Within r²SCAN+rVV10 with HSE06 band edges, R-3m Bi2Te3(0001) on I41/a SrWO4(001) is found to have a VBM of the film relative to the substrate of 2.69 eV and a CBM of the film relative to the substrate of -3.18 eV.

Within r²SCAN+rVV10 with HSE06 band edges, half-Heusler LiAlGe (110) on a trigonal SrMg2Bi2 (0001) substrate (remark: this method missed its lab check) is found to have a VBM of the film relative to the substrate of -0.23 eV.

R3m Sb2TeSe2(0001) on I-42d CuAlTe2(110) was studied in r²SCAN+rVV10 with HSE06 band edges (remark: this method missed its lab check), where its VBM of the film relative to the substrate equals -0.12 eV.

I-42d ZnSnSb2(100) on I-42d CuInTe2(001), fit 2 was studied in r²SCAN+rVV10 (remark: not checked against measurements), where its VBM of the film relative to the substrate equals -0.11 eV and its CBM of the film relative to the substrate equals -0.34 eV.

Within r²SCAN+rVV10 with dielectric-dependent hybrid r²SCAN band edges, cubic AlAs (100) on a tetragonal ZnSnAs2 (100) substrate, coincidence cell 3 (remark: not checked against measurements) is found to have a VBM of the film relative to the substrate of -0.83 eV and a CBM of the film relative to the substrate of 0.78 eV.

orthorhombic BaAu2P4 (001) on a cubic CdTe (110) substrate was studied in r²SCAN+rVV10 with HSE06 band edges, where its VBM of the film relative to the substrate equals 0.95 eV and its CBM of the film relative to the substrate equals 0.42 eV.

I-42d ZnSnP2(101) on I-42d CuInS2(101), fit 2 was studied in r²SCAN+rVV10 (remark: this method missed its lab check), where its VBM of the film relative to the substrate equals 0.08 eV.

tetragonal ZnSnAs2 (100) on a cubic InAs (100) substrate, coincidence cell 3 was studied in r²SCAN+rVV10 with dielectric-dependent hybrid r²SCAN band edges (remark: not checked against measurements), where its VBM of the film relative to the substrate equals 0.13 eV and its CBM of the film relative to the substrate equals 0.46 eV.